DFT results

| crystal | symmetry | case | method | energy of substitution [eV] |
|---|---|---|---|---|
| monoclinic Ti$_{2}$Si$_{3}$Nb$_{2}$C$_{7}$ | Cm | substitutional Ta impurity at the Nb site (TaNb) (site 2 of 2), sublattice concentration 1/6 | DFT-PBEsol | -0.19 |